When SrMoF6 (space group P312) (-0.8% biaxial strain in the (11-20) plane) is calculated with HSE06 hybrid DFT, the volume is 17.2 Å^3/atom.